First-principles data

1. AgV2(PO4)3 (R-3c): r²SCAN+U mean Bader basin volume (Ag) 20.6 Å³, mean Bader basin volume (V) 6.7 Å³, mean Bader basin volume (P) 2.8 Å³, mean Bader basin volume (O) 15.0 Å³